TlBiZr₂Cl₄ (space group P6̄m2, hexagonal) by r²SCAN+rVV10, for the best-conducting or the mean polarisation → lowest plasmon energy for the most conductive or the average polarisation 5.27 eV
Li₃HgSe (space group P4/nmm, tetragonal) by r²SCAN+rVV10, for the best-conducting or the mean polarisation → lowest plasmon energy for the most conductive or the average polarisation 13.22 eV
Ca2PdIn (space group Fm-3m) by r²SCAN, for the best-conducting or the mean polarisation → lowest plasmon energy for the most conductive or the average polarisation 10.45 eV
Li₁₂Zn₃Al₃Sn₂ (space group R3m, rhombohedral) by r²SCAN, for the best-conducting or the mean polarisation → lowest plasmon energy for the most conductive or the average polarisation 2.05 eV